Computed values

* K2TiH5 (P4/mmm): GGA-PBEsol cell volume per atom 17.1 Å³/atom